ScInGa2O6 (space group R3), neutral Sc-on-In antisite, 40-atom cell, from the pure elements by SevenNet-l3i5 (machine-learned potential) => formation enthalpy -4.80 eV
Ta2NbCN2 (space group Amm2, #38), zirconium on the tantalum site, 12.5% Zr doping by DFT (PBEsol) => a-axis length 2.922 angstrom, unit cell dimension b 9.198 angstrom, lattice constant c 5.185 angstrom, average of the 6 shortest interatomic distances from the doping site 2.228 angstrom, volumetric strain based on volume per atom 1.284 %
TiMoAl6 (space group C2/m, #12), zinc on the aluminum site (next to 8 Al, 3 Mo and 1 Ti), 1 of 18 replaced by MS2 (remark: doubtful: it includes the strain energy of another functional's geometry) => substitution energy E_sub 0.19 eV
Bi3SbSn4O14 (space group R-3m, #166) by BLYP (remark: doubtful: it includes the strain energy of another functional's geometry) => ΔH_mix relative to Bi2Sn2O7 (Fd-3m) and Sb2Sn2O7 (Fd-3m) -0.730 meV per atom
TiAl3-type VPd3, (100) slab, 3.8 Å thick by WC => calculated band gap E_g 0.00 eV
P (space group Cmce, #64), substitutional selenium atom, 1 of 24 replaced by r2SCAN+rVV10 => DOS near E_F (about ±0.4 eV) 0.156 states/eV per atom
Heusler LuAu2In, scandium on the lutetium site, 12.5% Sc doping by DFT (PBE) => a-axis length 6.915 angstrom, average of the 8 shortest interatomic distances from the doping site 2.921 angstrom, volumetric strain based on volume per atom -0.792 %
Th2CeO6 (space group Immm, #71), (001) slab, 11.7 Å thick by r2SCAN meta-GGA => mean distance to the closest neighbouring atom 2.306 angstrom, film thickness measured between the outermost atomic centers 9.639 angstrom, separation of the closest pair of atoms 2.250 angstrom
FeCu3Co4Mn4Ni4 (space group I4mm, #107) by DFT (PBE) => DOS near E_F (about ±0.4 eV) 0.945 states/eV per atom, spin polarization near E_F 3.26 %, largest atomic spin magnetic moment 2.930 μB, ΔH_mix relative to FeCoMnNi (P4mm) and CuCoMnNi (P4mm) 0.625 meV per atom
HfTiTa2Si8 (space group Pm, #6), neutral silicon vacancy defect (site 5 of 8), 24 atoms per supercell, pure elements as reference by DFT (PBE) => formation enthalpy -0.26 eV
Hf2ZrTiO8 (space group Pm, #6), neutral native titanium interstitial, 24 atoms per supercell, pure elements as reference by RPBE (remark: doubtful: it includes the strain energy of another functional's geometry) => formation enthalpy 3.63 eV
ordered Ge0.25Si0.75 (space group R3m, #160), gallium on the germanium site (site 2 of 4), 1 of 12 replaced by DFT (PBEsol) (remark: doubtful) => substitution energy E_sub 0.57 eV
Mn2AlSb (space group P21, #4), (001) slab, 9.9 Å thick by DFT (PBE) => γ_surf 0.98 J/m2
CsRbCd2Br6 (space group Fm-3m, #225) by rev-vdW-DF2 => θ_D from the mean sound velocity 178.2 K
Si3Ge2Sn (space group Imm2, #44), (100) slab, 8.0 Å thick hydrogen-passivated film by r2SCAN meta-GGA (remark: doubtful: it includes the strain energy of another functional's geometry) => surface energy γ relative to the bulk crystal and gas-phase H2 0.236 J/m2
Sr3VMnO8 (space group R3m, #160) by r2SCAN meta-GGA => largest atomic spin magnetic moment 1.682 μB